DFT results

Within DFT-r2SCAN, TaIr2Cu (I4/mmm) is found to have a mean Bader charge (Ta) of 1.70 e, a mean Bader charge (Ir) of -0.92 e and a mean Bader charge (Cu) of 0.14 e. Within DFT-r2SCAN, Co3Mo3N (Fd-3m) is found to have a mean Bader charge (Mo) of 0.75 e, a mean Bader charge (Co) of -0.23 e and a mean Bader charge (N) of -1.56 e. Within DFT-r2SCAN, SrCa4Cu2N4 (P4/ncc) is found to have a mean Bader charge (Sr) of 1.45 e, a mean Bader charge (Ca) of 1.42 e, a mean Bader charge (Cu) of 0.03 e and a mean Bader charge (N) of -1.79 e. Within DFT-r2SCAN, Ru3Sm2Si5 (P4/mnc) is found to have a mean Bader charge (Sm) of 1.51 e, a mean Bader charge (Ru) of -0.96 e and a mean Bader charge (Si) of -0.02 e.